Calculated properties

Within hybrid DFT (HSE06), In₂Ga₂P₃Bi (space group Cmm2) is found to have a calculated Eg^dir of 0.250 eV.
CsLaMo2O8 (space group P-3m1) was studied in PBE0, where its calculated Eg^dir equals 6.453 eV.
Within B3LYP, Sc₄SnO₈ (space group C2/m) (on the lattice of Ga4SnO8) is found to have a calculated Eg^dir of 6.203 eV.
PbCd5Se6 (space group C2/m) (on the lattice of PbSn5Se6) was studied in r2SCAN+rVV10 (remark: doubtful: a control may not isolate what it is meant to, or may not be quite as described), where its calculated Eg^dir equals 1.359 eV.
Within hybrid DFT (HSE06), GaAlN₂ (space group P4/nmm) (at 2 GPa) is found to have a calculated Eg^dir of 3.741 eV.
CaB₂GeO₆ (space group R-3) was studied in r2SCAN+rVV10, where its calculated Eg^dir equals 5.665 eV.
Within hybrid DFT (HSE06), PbCO₂Cl (space group C2/m) (-2% biaxial strain in the (010) plane) is found to have a calculated Eg^dir of 4.309 eV.
Within r2SCAN+D3(BJ), Sb₂S₃ (space group P2₁/c) (-1.6% biaxial strain in the (010) plane) is found to have a calculated Eg^dir of 1.770 eV. When unstrained Sb2S3 (Pnma) is measured, the smallest direct gap is 1.72 eV (single crystal, optical absorption).